TaNbW2S4Se4 (P-6m2) / GFN1-xTB (tight binding) / V/N: 17.4 Å³/atom